Calculated properties

With r²SCAN, we obtain for rutile-type silicon dioxide an a of 4.183 Å, a length of lattice vector c of 2.673 Å, a D_calc of 4.266 g/cc, an average nearest-neighbor distance of 1.762 Å, a distance from oxygen to the closest atom in its first coordination shell of 1.762 Å and a longest O–X distance (X = first-shell neighbor) of 1.810 Å. In the lab, it shows a = 4.18, c = 2.67 Å (stishovite, 298 K) and a density of 4.28 g/cm³ (stishovite, ambient conditions).